Relaxed structures from a DFT study of Te on As's site at the As core of the Lomer edge dislocation in GaAs (F-43m)

They can include metastable forms and reference structures, such as a clean host or a free molecule. Learned potentials proposed many of the starting structures, and made any amorphous part.

The defect in the dipole's cell (As279Ga280Te, charge +1), relaxed in r2SCAN:
560
Lattice="19.9079 -20.1493 -2.0116 19.9108 20.1493 1.9971 0 0 16.0337" pbc="T T T"
Ga 19.948 -18.005 -0.007
As 22.04 -16.569 -0.008
As 18.073 -16.511 -0.007
Ga 20.434 -12.252 -0.008
Ga 24.421 -12.294 -0.009
Ga 16.542 -12.14 -0.006
Ga 12.63 -11.974 -0.005
As 26.504 -10.896 -0.01
As 18.529 -10.754 -0.007
As 22.448 -10.816 -0.009
As 10.615 -10.67 -0.004
As 14.637 -10.676 -0.006
Ga 8.635 -6.674 -0.003
Ga 12.596 -6.673 -0.005
Ga 16.492 -6.564 -0.006
Ga 20.354 -6.479 -0.008
Ga 24.339 -6.48 -0.01
Ga 28.272 -6.528 -0.011
Ga 32.779 -6.528 -0.012
As 10.615 -5.359 -0.004
As 6.73 -5.222 -0.003
As 14.501 -5.223 -0.005
As 18.349 -5.037 -0.008
As 22.301 -5.027 -0.009
As 26.312 -4.971 -0.01
As 34.738 -4.971 -0.012
Te 30.525 -4.838 -0.011
Ga 9.399 -1.237 -0.004
Ga 11.833 -1.238 -0.004
Ga 5.553 -0.824 -0.002
Ga 15.679 -0.823 -0.007
Ga 1.541 -0.744 -0.001
Ga 19.692 -0.744 -0.008
Ga 23.726 -0.697 -0.009
Ga 37.326 -0.697 -0.014
Ga 27.818 -0.59 -0.011
Ga 33.234 -0.589 -0.012
As 19.555 -19.405 1.998
Ga 18.289 -15.094 1.997
Ga 22.252 -15.146 1.996
As 20.326 -13.674 1.996
As 24.341 -13.743 1.996
As 16.475 -13.517 1.999
Ga 18.525 -9.362 1.998
Ga 22.443 -9.373 1.996
Ga 26.474 -9.423 2.005
Ga 10.616 -9.328 2
Ga 14.625 -9.33 1.998
As 8.607 -8.014 2.001
As 12.623 -8.014 1.999
As 16.576 -7.932 1.998
As 20.465 -7.901 1.997
As 24.454 -7.935 1.996
As 28.495 -7.911 2.026
Ga 10.616 -4.028 2
Ga 6.847 -3.863 2.001
Ga 14.386 -3.863 1.999
Ga 18.158 -3.626 1.997
Ga 22.125 -3.597 1.998
Ga 26.21 -3.523 2.01
Ga 34.841 -3.523 2.008
As 8.792 -2.51 2
As 12.44 -2.511 2
As 5.122 -2.214 2.003
As 16.11 -2.214 1.998
As 20.048 -2.148 1.997
As 24.057 -2.117 1.996
As 36.994 -2.117 1.991
As 28.199 -1.99 2.009
As 32.852 -1.99 2.007
Ga 8.18 1.906 2.002
Ga 13.052 1.906 1.998
Ga 4.051 2.095 2.004
Ga 17.183 2.095 1.997
Ga 21.194 2.144 1.996
Ga 25.128 2.214 1.997
Ga 35.924 2.214 1.991
Ga 28.791 2.693 1.999
Ga 32.258 2.692 1.998
As 10.616 3.102 2
As 6.237 3.464 2.002
As 14.996 3.463 1.998
As 19.101 3.58 1.997
As 23.068 3.638 1.996
As 26.768 3.939 1.995
As 34.281 3.937 1.993
As 30.525 4.287 1.995
Ga 8.591 7.702 2.001
Ga 12.643 7.702 2
Ga 16.721 7.855 1.998
Ga 20.708 7.897 1.997
Ga 24.599 8.01 1.995
Ga 28.511 8.175 1.994
As 10.617 9.223 2
As 14.638 9.253 1.999
As 18.693 9.333 1.998
As 22.612 9.396 1.995
As 26.504 9.474 1.995
Ga 24.65 13.586 1.995
Ga 16.804 13.669 1.999
Ga 20.788 13.67 1.997
As 18.841 15.123 1.998
As 22.793 15.113 1.996
Ga 30.526 -3.191 2.163
Ga 19.949 -18.004 4.002
As 22.042 -16.568 4.001
As 18.075 -16.509 4.002
Ga 20.434 -12.251 4.001
Ga 24.42 -12.294 4.003
Ga 16.543 -12.139 4.003
Ga 12.631 -11.973 4.004
As 26.503 -10.899 4.008
As 18.529 -10.754 4.002
As 22.448 -10.816 4
As 10.615 -10.67 4.004
As 14.638 -10.675 4.003
Ga 8.634 -6.673 4.005
Ga 12.597 -6.673 4.003
Ga 16.495 -6.564 4.002
Ga 20.362 -6.477 4.001
Ga 24.366 -6.475 4.001
Ga 28.452 -6.37 4.008
Ga 32.599 -6.37 4.007
As 10.615 -5.36 4.004
As 6.729 -5.223 4.005
As 14.503 -5.223 4.003
As 18.353 -5.037 4.001
As 22.314 -5.028 4.001
As 26.346 -4.976 4.007
As 34.704 -4.976 4.005
As 30.526 -4.848 4.021
Ga 9.399 -1.237 4.005
Ga 11.833 -1.238 4.005
Ga 5.554 -0.824 4.007
Ga 15.678 -0.823 4.002
Ga 1.543 -0.743 4.009
Ga 19.69 -0.743 4.002
Ga 23.723 -0.697 4.003
Ga 37.329 -0.696 3.998
Ga 27.799 -0.592 4.021
Ga 33.252 -0.591 4.019
As 7.749 0.528 4.006
As 13.482 0.528 4.003
As 3.677 0.693 4.008
As 17.555 0.693 4.001
As 21.585 0.744 4.001
As 25.612 0.826 4.004
As 35.441 0.826 3.999
As 29.281 1.354 4.001
As 31.768 1.354 4
Ga 10.617 4.625 4.005
Ga 6.397 4.904 4.007
Ga 14.836 4.903 4.003
Ga 18.89 5.003 4.002
Ga 22.853 5.055 4.001
Ga 26.679 5.312 4
Ga 34.372 5.311 3.997
Ga 30.526 5.587 3.999
As 8.579 6.205 4.006
As 12.654 6.205 4.005
As 16.8 6.406 4.003
As 20.815 6.475 4.001
As 24.664 6.634 3.999
As 28.515 6.842 3.999
As 32.536 6.842 3.997
Ga 10.617 10.718 4
Ga 14.669 10.726 4.015
Ga 18.699 10.776 4.003
Ga 22.617 10.789 4
Ga 26.517 10.819 3.999
As 12.647 12.239 4.036
As 16.687 12.214 4.005
As 20.676 12.249 4.002
As 24.566 12.218 3.999
Ga 22.985 16.524 4.001
Ga 19.018 16.552 4.005
As 21.095 18.001 4.001
As 19.556 -19.405 6.005
Ga 18.29 -15.092 6.005
Ga 22.253 -15.146 6.006
As 20.327 -13.673 6.005
As 24.342 -13.743 6.006
As 16.476 -13.516 6.007
Ga 18.527 -9.36 6.006
Ga 22.448 -9.37 6.004
Ga 26.494 -9.397 6.004
Ga 10.615 -9.328 6.008
Ga 14.626 -9.33 6.007
As 8.607 -8.014 6.01
As 12.624 -8.014 6.007
As 16.577 -7.931 6.007
As 20.468 -7.9 6.005
As 24.46 -7.932 6.004
As 28.511 -7.876 6.003
Ga 10.616 -4.028 6.009
Ga 6.847 -3.863 6.009
Ga 14.386 -3.863 6.008
Ga 18.158 -3.625 6.005
Ga 22.126 -3.596 6.005
Ga 26.215 -3.512 6.009
Ga 34.837 -3.512 6.007
Ga 30.526 -3.345 6.021
As 8.792 -2.51 6.008
As 12.44 -2.512 6.009
As 5.122 -2.214 6.011
As 16.11 -2.214 6.006
As 20.047 -2.149 6.005
As 24.054 -2.117 6.005
As 36.996 -2.116 6.001
As 28.218 -2.016 6.006
As 32.833 -2.016 6.004
Ga 8.181 1.907 6.011
Ga 13.051 1.907 6.007
Ga 4.052 2.095 6.013
Ga 17.181 2.096 6.006
Ga 21.193 2.145 6.005
Ga 25.125 2.215 6.009
Ga 35.927 2.216 6.004
Ga 28.792 2.692 6.005
Ga 32.257 2.691 6.004
As 10.616 3.103 6.009
As 6.238 3.464 6.011
As 14.995 3.464 6.008
As 19.099 3.581 6.006
As 23.066 3.64 6.006
As 26.768 3.939 6.004
As 34.282 3.937 6.001
As 30.525 4.287 6.003
Ga 8.597 7.708 6.011
Ga 12.637 7.707 6.009
Ga 16.722 7.854 6.01
Ga 20.708 7.898 6.005
Ga 24.598 8.011 6.004
Ga 28.511 8.177 6.002
As 10.617 9.235 6.013
As 14.639 9.25 6.018
As 18.693 9.333 6.008
As 22.612 9.397 6.004
As 26.503 9.474 6.003
Ga 24.647 13.586 6.003
Ga 16.778 13.675 6.01
Ga 20.78 13.672 6.006
As 18.828 15.121 6.007
As 22.789 15.112 6.005
Ga 19.948 -18.004 8.009
As 22.041 -16.569 8.008
As 18.075 -16.509 8.008
Ga 20.436 -12.251 8.009
Ga 24.426 -12.287 8.008
Ga 16.543 -12.139 8.01
Ga 12.631 -11.973 8.012
As 26.509 -10.887 8.007
As 18.53 -10.753 8.01
As 22.45 -10.814 8.008
As 10.615 -10.67 8.013
As 14.638 -10.675 8.011
Ga 8.634 -6.673 8.014
Ga 12.597 -6.673 8.012
Ga 16.496 -6.563 8.011
Ga 20.364 -6.477 8.009
Ga 24.372 -6.469 8.007
Ga 28.464 -6.375 8.006
Ga 32.587 -6.375 8.005
As 10.615 -5.36 8.013
As 6.728 -5.223 8.014
As 14.503 -5.223 8.012
As 18.354 -5.037 8.009
As 22.315 -5.028 8.008
As 26.353 -4.975 8.006
As 34.698 -4.975 8.005
As 30.525 -4.853 8.005
Ga 9.399 -1.238 8.013
Ga 11.833 -1.239 8.013
Ga 5.554 -0.824 8.015
Ga 15.678 -0.823 8.01
Ga 1.542 -0.743 8.016
Ga 19.69 -0.743 8.009
Ga 23.724 -0.694 8.008
Ga 37.328 -0.694 8.003
Ga 27.813 -0.608 8.006
Ga 33.238 -0.608 8.005
As 7.749 0.528 8.015
As 13.482 0.528 8.011
As 3.677 0.692 8.017
As 17.555 0.693 8.009
As 21.585 0.744 8.008
As 25.619 0.821 8.008
As 35.434 0.822 8.003
As 31.768 1.35 8.005
As 29.281 1.35 8.006
Ga 10.617 4.627 8.014
Ga 6.399 4.906 8.015
Ga 14.834 4.905 8.012
Ga 18.889 5.004 8.011
Ga 22.851 5.057 8.009
Ga 26.679 5.313 8.007
Ga 34.371 5.312 8.004
Ga 30.526 5.588 8.006
As 8.581 6.208 8.015
As 12.652 6.208 8.014
As 16.799 6.405 8.014
As 20.814 6.476 8.01
As 24.664 6.634 8.008
As 28.515 6.843 8.007
As 32.536 6.843 8.005
Ga 10.617 10.745 8.014
Ga 14.649 10.752 8.013
Ga 18.694 10.779 8.011
Ga 22.615 10.79 8.008
Ga 26.516 10.819 8.007
As 16.682 12.217 8.013
As 20.673 12.25 8.01
As 24.564 12.219 8.008
As 12.632 12.273 8.014
Ga 22.985 16.524 8.01
Ga 19.017 16.553 8.012
As 21.095 18.001 8.01
As 19.555 -19.406 10.014
Ga 18.289 -15.094 10.013
Ga 22.252 -15.146 10.011
As 20.326 -13.674 10.013
As 24.341 -13.744 10.009
As 16.475 -13.517 10.015
Ga 18.527 -9.361 10.014
Ga 22.448 -9.37 10.011
Ga 26.494 -9.397 10.01
Ga 10.615 -9.328 10.017
Ga 14.626 -9.33 10.015
As 8.607 -8.014 10.018
As 12.624 -8.014 10.016
As 16.577 -7.931 10.015
As 20.468 -7.9 10.013
As 24.46 -7.932 10.01
As 28.511 -7.876 10.009
Ga 10.616 -4.028 10.017
Ga 6.847 -3.863 10.018
Ga 14.386 -3.863 10.016
Ga 18.158 -3.625 10.013
Ga 22.126 -3.596 10.011
Ga 26.215 -3.512 10.004
Ga 34.837 -3.512 10.002
Ga 30.526 -3.345 9.99
As 8.792 -2.51 10.017
As 12.44 -2.512 10.017
As 5.122 -2.214 10.019
As 16.11 -2.214 10.014
As 20.047 -2.149 10.013
As 24.055 -2.117 10.01
As 36.996 -2.116 10.006
As 28.218 -2.016 10.007
As 32.833 -2.016 10.005
Ga 8.181 1.907 10.019
Ga 13.051 1.907 10.015
Ga 4.052 2.095 10.02
Ga 17.181 2.095 10.013
Ga 21.193 2.145 10.012
Ga 25.126 2.215 10.008
Ga 35.927 2.215 10.002
Ga 28.792 2.692 10.007
Ga 32.257 2.691 10.006
As 10.616 3.102 10.017
As 6.238 3.464 10.019
As 14.994 3.463 10.015
As 19.1 3.58 10.014
As 23.066 3.64 10.012
As 26.768 3.939 10.01
As 34.282 3.937 10.008
As 30.525 4.287 10.008
Ga 8.598 7.714 10.018
Ga 12.636 7.714 10.017
Ga 16.715 7.862 10.015
Ga 20.706 7.899 10.014
Ga 24.598 8.011 10.012
Ga 28.511 8.177 10.011
As 10.617 9.241 10.017
As 14.632 9.263 10.016
As 18.691 9.335 10.015
As 22.611 9.397 10.012
As 26.503 9.475 10.012
Ga 24.647 13.586 10.012
Ga 16.771 13.68 10.016
Ga 20.778 13.673 10.014
As 18.827 15.121 10.014
As 22.788 15.112 10.013
Ga 19.948 -18.005 12.017
As 22.041 -16.569 12.016
As 18.073 -16.511 12.017
Ga 20.434 -12.252 12.017
Ga 24.42 -12.295 12.012
Ga 16.542 -12.14 12.019
Ga 12.63 -11.974 12.02
As 26.502 -10.899 12.005
As 18.529 -10.754 12.018
As 22.448 -10.816 12.014
As 10.615 -10.67 12.021
As 14.637 -10.676 12.019
Ga 8.634 -6.673 12.022
Ga 12.597 -6.673 12.02
Ga 16.495 -6.564 12.019
Ga 20.362 -6.477 12.017
Ga 24.366 -6.475 12.013
Ga 28.452 -6.37 12.004
Ga 32.599 -6.37 12.003
As 10.615 -5.36 12.021
As 6.729 -5.223 12.022
As 14.503 -5.223 12.02
As 18.353 -5.037 12.017
As 22.314 -5.028 12.015
As 26.346 -4.976 12.006
As 34.704 -4.976 12.004
As 30.525 -4.848 11.99
Ga 9.399 -1.238 12.021
Ga 11.833 -1.238 12.021
Ga 5.554 -0.824 12.023
Ga 15.678 -0.823 12.018
Ga 1.543 -0.743 12.024
Ga 19.69 -0.743 12.017
Ga 23.723 -0.697 12.013
Ga 37.329 -0.696 12.008
Ga 27.799 -0.592 11.992
Ga 33.252 -0.591 11.991
As 7.749 0.528 12.023
As 13.482 0.528 12.019
As 3.677 0.692 12.024
As 17.555 0.693 12.017
As 21.585 0.743 12.017
As 25.612 0.826 12.012
As 35.44 0.826 12.007
As 29.281 1.354 12.011
As 31.768 1.354 12.01
Ga 10.617 4.627 12.02
Ga 6.399 4.905 12.022
Ga 14.835 4.905 12.019
Ga 18.89 5.003 12.017
Ga 22.853 5.055 12.017
Ga 26.679 5.312 12.014
Ga 34.372 5.311 12.011
Ga 30.526 5.587 12.012
As 8.581 6.208 12.02
As 12.652 6.208 12.019
As 16.8 6.405 12.016
As 20.815 6.475 12.017
As 24.664 6.634 12.015
As 28.515 6.842 12.014
As 32.536 6.842 12.013
Ga 10.617 10.745 12.021
Ga 14.649 10.752 12.019
Ga 18.694 10.779 12.019
Ga 22.615 10.79 12.017
Ga 26.516 10.819 12.016
As 16.682 12.217 12.018
As 20.673 12.249 12.018
As 24.565 12.219 12.016
As 12.632 12.273 12.02
Ga 22.985 16.524 12.017
Ga 19.017 16.553 12.017
As 21.095 18.001 12.017
Ga 30.526 -3.19 13.848
As 19.553 -19.406 14.022
Ga 18.289 -15.094 14.022
Ga 22.252 -15.146 14.021
As 20.326 -13.674 14.021
As 24.341 -13.743 14.019
As 16.475 -13.517 14.023
Ga 18.525 -9.362 14.022
Ga 22.443 -9.373 14.019
Ga 26.474 -9.424 14.008
Ga 10.616 -9.329 14.025
Ga 14.625 -9.331 14.023
As 8.607 -8.014 14.026
As 12.623 -8.014 14.024
As 16.576 -7.932 14.023
As 20.465 -7.901 14.021
As 24.454 -7.935 14.017
As 28.495 -7.911 13.986
Ga 10.616 -4.028 14.025
Ga 6.847 -3.863 14.026
Ga 14.386 -3.863 14.024
Ga 18.158 -3.626 14.021
Ga 22.125 -3.597 14.018
Ga 26.21 -3.523 14.003
Ga 34.841 -3.523 14.001
As 8.792 -2.51 14.025
As 12.44 -2.512 14.025
As 5.122 -2.214 14.028
As 16.11 -2.214 14.022
As 20.048 -2.148 14.021
As 24.057 -2.117 14.02
As 36.994 -2.117 14.015
As 28.199 -1.99 14.004
As 32.852 -1.99 14.002
Ga 8.181 1.907 14.027
Ga 13.052 1.907 14.023
Ga 4.051 2.095 14.028
Ga 17.182 2.095 14.021
Ga 21.194 2.144 14.021
Ga 25.128 2.214 14.02
Ga 35.924 2.214 14.014
Ga 28.791 2.693 14.014
Ga 32.258 2.692 14.012
As 10.616 3.102 14.025
As 6.237 3.464 14.026
As 14.995 3.463 14.023
As 19.1 3.581 14.022
As 23.067 3.638 14.021
As 26.768 3.939 14.018
As 34.281 3.937 14.016
As 30.525 4.287 14.016
Ga 8.597 7.708 14.025
Ga 12.637 7.707 14.024
Ga 16.722 7.854 14.02
Ga 20.708 7.898 14.021
Ga 24.599 8.01 14.02
Ga 28.511 8.175 14.019
As 10.617 9.235 14.021
As 14.639 9.25 14.014
As 18.693 9.333 14.022
As 22.612 9.396 14.02
As 26.504 9.474 14.02
Ga 24.647 13.586 14.02
Ga 16.778 13.675 14.022
Ga 20.78 13.672 14.022
As 18.828 15.121 14.022
As 22.789 15.112 14.021
As 7.748 0.528 16.031
As 13.483 0.528 16.028
As 3.675 0.692 16.033
As 17.556 0.693 16.026
As 21.588 0.743 16.025
As 25.618 0.822 16.025
As 35.434 0.822 16.02
As 29.283 1.362 16.023
As 31.767 1.362 16.022
Ga 10.617 4.625 16.029
Ga 6.397 4.904 16.031
Ga 14.836 4.903 16.027
Ga 18.89 5.003 16.026
Ga 22.853 5.055 16.026
Ga 26.68 5.312 16.024
Ga 34.371 5.31 16.021
Ga 30.526 5.585 16.022
As 8.579 6.205 16.029
As 12.654 6.205 16.027
As 16.8 6.405 16.027
As 20.815 6.475 16.026
As 24.665 6.633 16.024
As 28.516 6.842 16.023
As 32.536 6.841 16.021
Ga 10.617 10.718 16.034
Ga 14.669 10.726 16.017
Ga 18.699 10.776 16.026
Ga 22.617 10.789 16.025
Ga 26.517 10.818 16.024
As 12.647 12.239 15.997
As 16.688 12.214 16.026
As 20.676 12.249 16.026
As 24.566 12.218 16.024
Ga 22.985 16.524 16.025
Ga 19.018 16.552 16.025
As 21.095 18.001 16.025
